Simulation summary

With r2SCAN-D4//ωB97X-D3(BJ), we obtain for electron-impact ion-pair formation from gas-phase CH2FCH2 giving C2H4⁺ and F⁻ (parent molecule: 2-fluoroethyl radical) (remark: not checked against measurements) a reaction threshold energy from thermochemistry at 0 K of 9.14 eV. Calculations on the gas-phase dissociative ionization e⁻ + GaCl2(OSiMe3) → GaCl(OSiMe3)⁺ (rearranged) + Cl + 2 e⁻ with r2SCAN-D4//ωB97X-D3(BJ) (remark: not checked against measurements) yield a reaction threshold energy from thermochemistry at 0 K of 10.25 eV. With B2GP-PLYP-D3(BJ)//ωB97X-D3(BJ), we obtain for the gas-phase dissociative ionization e⁻ + SiF3(NHtBu) → SiF3⁺ + NHtBu + 2 e⁻ (remark: not checked against measurements) a reaction threshold energy from thermochemistry at 0 K of 13.96 eV. With ωB97M-V//ωB97X-D3(BJ), we obtain for the loss of Br⁻ from CF2BrI on gas-phase electron attachment to leave neutral CF2I (remark: not checked against measurements) a reaction threshold energy from thermochemistry at 0 K of -0.57 eV. With r2SCAN-D4//ωB97X-D3(BJ), we obtain for the gas-phase dissociative electron attachment e⁻ + SiCpF → SiF + Cp⁻ (remark: not checked against measurements) a reaction threshold energy from thermochemistry at 0 K of 1.51 eV. With PBE0-D3(BJ)//ωB97X-D3(BJ), we obtain for the gas-phase DI channel e⁻ + IrBr2 → 2e⁻ + IrBr⁺ + Br (remark: not checked against measurements) a reaction threshold energy from thermochemistry at 0 K of 12.29 eV. Calculations on the gas-phase dissociative ionization e⁻ + AlMe(iPr) → Al(iPr)⁺ + CH3 + 2 e⁻ with CCSD(T)//ωB97X-D3(BJ) (remark: not checked against measurements) yield a reaction threshold energy from thermochemistry at 0 K of 9.17 eV. With PBE0-D3(BJ)//ωB97X-D3(BJ), we obtain for the gas-phase ion-pair formation e⁻ + WO2Me → W(O)Me⁺ + O⁻ + e⁻ (remark: not checked against measurements) a reaction threshold energy from thermochemistry at 0 K of 13.42 eV. Calculations on the gas-phase dissociative electron attachment e⁻ + V(O)Me2 → V(O)Me + CH3⁻ with r2SCAN-D4//ωB97X-D3(BJ) (remark: not checked against measurements) yield a reaction threshold energy from thermochemistry at 0 K of 2.71 eV. Calculations on the gas-phase dissociative electron attachment e⁻ + RhMe(CO)4 → RhMe(CO)3⁻ + CO with ωB97M-V//ωB97X-D3(BJ) (remark: not checked against measurements) yield a reaction threshold energy from thermochemistry at 0 K of -0.39 eV. Calculations on the gas-phase dissociative ionization e⁻ + SiI(NMe2) → SiI + NMe2⁺ + 2 e⁻ with B2GP-PLYP-D3(BJ)//ωB97X-D3(BJ) (remark: not checked against measurements; a ground state's spin is unsure; the ion is taken intact, though it has a lower isomer) yield a reaction threshold energy from thermochemistry at 0 K of 12.73 eV. With ωB97M-V//ωB97X-D3(BJ), we obtain for the gas-phase ion-pair formation e⁻ + TaOF2 → TaOF⁺ + F⁻ + e⁻ (remark: not checked against measurements) a reaction threshold energy from thermochemistry at 0 K of 11.54 eV. Calculations on the gas-phase dissociative ionization e⁻ + CF2=CFCH=CH2 → C2F3⁺ + C2H3 + 2 e⁻ (parent molecule: 1,1,2-trifluoro-1,3-butadiene) with r2SCAN-D4//ωB97X-D3(BJ) (remark: a ground state's spin is unsure) yield a reaction threshold energy from thermochemistry at 0 K of 14.77 eV. With B2GP-PLYP-D3(BJ)//ωB97X-D3(BJ), we obtain for the loss of Cl⁻ from TaCl3(NH2) on gas-phase electron attachment to leave neutral TaCl2(NH2) (remark: not checked against measurements; a ground state's spin is unsure) a reaction threshold energy from thermochemistry at 0 K of 0.98 eV. With PBE0-D3(BJ)//ωB97X-D3(BJ), we obtain for electron-impact ion-pair formation from gas-phase GaCl3(CO) giving GaCl2(CO)⁺ and Cl⁻ (remark: not checked against measurements) a reaction threshold energy from thermochemistry at 0 K of 8.18 eV. With ωB97M-V//ωB97X-D3(BJ), we obtain for the gas-phase dissociative ionization e⁻ + WO2(OMe)2 → WO(OMe)2 + O⁺ + 2 e⁻ (remark: not checked against measurements) a reaction threshold energy from thermochemistry at 0 K of 20.54 eV.